We ran r2SCAN+rVV10 on the band of the torsion of OH bonded to Si (mixed with the bend of OH bonded to Hf and Si; one mode per cell) at the reacting site before the step O-H* + (O)2HfCl2* → (O)3HfCl* + HCl (earlier: HfCl4 binds at O-H and loses Cl as HCl, then the grafted group loses Cl as HCl to another O-H) on amorphous SiO2 surface model (OH coverage = 4.1 nm⁻²) (A_cell = 1.5 nm²) (remark: one small patch, and a learned potential made the glass) and found that its assigned motion's contribution to the vibrational band is 54 %.
We ran r2SCAN+rVV10 on the band of the bend of CH bonded to two C and Hf (mixed with the bend of OH bonded to two Al; the 6th highest in wavenumber of 8 such; one mode per cell) at the reacting site after the step O-H* + Hf(MeCp)2Me(OMe) → O-Hf(MeCp)2(OMe)* + CH4 on hydroxylated α-Al2O3(0001), with 15.3 bridging OH per nm² (1.4 nm² cell) (remark: the product may have lower forms) and found that its assigned motion's contribution to the vibrational band is 55 %.
We ran r2SCAN+rVV10 on the band of the rock of CH3 bonded to N (mixed with the rock of CH3 bonded to C; the higher in wavenumber of 2 such; 2 modes per cell) at the reacting site after the step Si-H* + Hf(NEtMe)4 → Si-Hf(NEtMe)3* + HNEtMe on (2×1)-reconstructed Si(100) surface with each dimer atom capped by a single H (A_cell = 1.2 nm²) (remark: the product may have lower forms) and found that its assigned motion's contribution to the vibrational band is 34 %.
We ran r2SCAN+rVV10 on the band of the rock of NH2 bonded to Al (the higher in wavenumber of 2 such; one mode per cell) at the reacting site after the step N-H* + Hf(NMe2)4 → N-Hf(NMe2)3* + HNMe2 on AlN(10-10), with one NH2 on each top Al and one H on each top N (0.9 nm² cell) (remark: noisy force constants; the product may have lower forms; less sure, as it couples to atoms that were held) and found that its assigned motion's contribution to the vibrational band is 71 %.
When the band of the rock of NH2 bonded to Si (one mode per cell) at the reacting site after the step N-HfCl3* + NH3 → N-HfCl2(NH2)* + HCl (earlier: HfCl4 binds at N-H and loses Cl as HCl) on β-Si3N4(0001) with 6.0 NH2/nm² and 6.0 NH/nm² (A_cell = 1.5 nm²) is calculated with r2SCAN+rVV10 (remark: the product may have lower forms; less sure, as it couples to atoms that were held), the assigned motion's contribution to the vibrational band is 61 %.